{"formula": "GaSc4TeSe2", "sg": "P2/m", "xc": "r2SCAN meta-GGA", "unscreened intraband plasma energy [eV]": 3.35, "smallest eigenvalue of the unscreened plasma frequency tensor [eV]": 2.86, "energy of the lowest plasmon mode [eV]": 17.21, "solar absorptivity of the opaque material [%]": 56, "visible light transmittance of a 10 nm film [%]": 44, "width of the energy range where the principal components of Re ε differ in sign [eV]": 0.00}
{"formula": "AuNiSr2", "sg": "Amm2", "xc": "r2SCAN meta-GGA", "shortest Ni–Au distance [Å]": 2.58, "shortest Sr–Ni distance [Å]": 3.13, "shortest Sr–Au distance [Å]": 3.19}
{"formula": "C17H14N2O3", "sg": "P-1", "xc": "r2SCAN+rVV10", "per-atom electron population of the occupied N(2p) states": 3.6, "normalized first moment of the occupied N 2p projected density of states about the VBM [eV]": -4.60}
{"formula": "Y2RuCu", "sg": "P4/mmm", "xc": "r2SCAN meta-GGA", "width of the energy range where the principal components of Re ε differ in sign [eV]": 0.00, "⟨ε_2^inter⟩ (800–2500 nm)": 23}
{"formula": "AgRhMg3", "sg": "Cmcm", "xc": "r2SCAN meta-GGA", "ρλ product along the least favorable axis [×10⁻¹⁶ Ω m²]": 20.4}
{"formula": "PtMgNd", "sg": "P-62m", "xc": "r2SCAN meta-GGA", "remark": "metallic, and in good metals electrons carry most of the heat", "electronic thermal conductivity κ_e at 300 K estimated using the Wiedemann-Franz law [W/m-K]": 12, "K/G": 3.42, "P-wave velocity V_P [km s⁻¹]": 3.59, "shear wave velocity [km s⁻¹]": 1.65, "Debye sound velocity v_D [km s⁻¹]": 1.86, "Θ_D [K]": 196, "amorphous limit of the lattice thermal conductivity [W/m-K]": 0.48}
{"formula": "In2CaP2", "sg": "R-3m", "xc": "r2SCAN+rVV10", "per-atom electron population of the occupied In(5s) states": 1.1, "normalized first moment of the occupied In 5s projected density of states about the VBM [eV]": -6.40, "per-atom electron population of the occupied In(5p) states": 1.8, "per-atom electron population of the occupied P(3p) states": 4.2, "normalized first moment of the occupied P 3p projected density of states about the VBM [eV]": -3.14}
{"formula": "Pd5CaP2", "sg": "Immm", "xc": "r2SCAN meta-GGA", "Bader partial charge averaged over Ca sites [e]": 1.47, "Bader partial charge averaged over Pd sites [e]": -0.21, "Bader partial charge averaged over P sites [e]": -0.22}
{"formula": "C19H11NO2", "sg": "Pc", "xc": "r2SCAN+rVV10", "energy above hull (E_hull) [meV/atom]": 266, "cohesive energy E_c [eV per atom]": 5.55, "density [g/cm3]": 1.48}
{"formula": "ZnZrHf4", "sg": "P4/mmm", "xc": "r2SCAN meta-GGA", "per-atom electron population of the occupied Hf(5d) states": 3.1, "E_F-referenced center of mass of the occupied Hf 5d partial DOS [eV]": -1.65, "per-atom electron population of the occupied Zr(4d) states": 3.1, "E_F-referenced center of mass of the occupied Zr 4d partial DOS [eV]": -1.33, "per-atom electron population of the occupied Zn(3d) states": 9.9, "E_F-referenced center of mass of the occupied Zn 3d partial DOS [eV]": -7.43}
{"formula": "Gd4GeO8", "sg": "Pnma", "xc": "r2SCAN meta-GGA", "EFG tensor eigenvalue V_zz for Ge [×10²¹ V/m²]": 3.19, "η_Q(Ge)": 0.20, "modulus of the germanium nuclear quadrupole coupling e²Qq/h [MHz]": 15.1, "highest NQR transition frequency for Ge [MHz]": 2.51}
{"formula": "Ca2TiIr3Ge4", "sg": "P-4m2", "xc": "r2SCAN meta-GGA", "per-atom electron population of the occupied Ti(3d) states": 2.9, "E_F-referenced center of mass of the occupied Ti 3d partial DOS [eV]": -1.69, "per-atom electron population of the occupied Ir(5d) states": 8.2, "E_F-referenced center of mass of the occupied Ir 5d partial DOS [eV]": -2.99, "per-atom electron population of the occupied Ge(4s) states": 1.5, "E_F-referenced center of mass of the occupied Ge 4s partial DOS [eV]": -9.24}